Cd2HgZnS2Se2 (Aem2) by DFT (PBEsol) → harmonic average of the effective mass of holes over crystal directions 0.127 m₀, alloy formation enthalpy from the Pmm2 parent compounds Cd3ZnS2Se2 and Hg3ZnS2Se2 1.253 meV per atom
MgCNi3 (Pm-3m), B substituting for C, 1 in 8 by r2SCAN meta-GGA (remark: doubtful) → near-Fermi-level density of states (DOS, window half-width ≈ 0.4 eV) 0.643 states/eV per atom
Y2Al3GaN6 (P1) by r2SCAN+rVV10 (remark: doubtful: it includes the strain energy of another functional's geometry) → alloy formation enthalpy from the Cmc21 parent compounds YAl2N3 and YGa2N3 0.899 meV per atom
RuPtGeSi (P21), (001) face, thickness t = 9.8 Å by DFT (PBE) → γ_surf 1.06 J/m^2
1T-tantalum disulphide (P-3m1), 2D slab, 4 ML by optB88-vdW → near-Fermi-level density of states (DOS, window half-width ≈ 0.2 eV) 0.523 states/eV per atom
CdZnS2 (P3m1), N_S defect (next to 3 Cd and 1 Zn), 25% N-doped by r2SCAN meta-GGA (remark: doubtful: the moment doesn't fit the electron count, so bands are partly filled on this k-mesh) → net spin magnetisation per cell 0.821 μB, maximum spin magnetic moment on a single atom 0.293 μB
Al8AsP3Sb4 (R3m) by rSCAN → harmonic average of the effective mass of holes over crystal directions 0.240 m₀
Cu2InAlO4 (P-3m1), Pb_Al defect, on 1 of 4 sublattice sites by DFT (PBE) → ΔE_sub 5.20 eV
rock-salt lanthanum monoselenide (Fm-3m) by r2SCAN meta-GGA → lattice constant a 6.103 Å; vs measured: a = 6.066 Å (NaCl type)
C54 TiSi2 (Fddd), (001) surface, 10.6 Å film by r2SCAN meta-GGA → γ_surf 2.01 J/m^2
Pb2FeTaO6 (lead ferrotantalate) (Fm-3m) by DFT (PBEsol) (remark: not the ground state) → average volume per atom 12.7 Å³ per atom
Cd4S3Te (Amm2) by mBJ → theoretical band gap 1.51 eV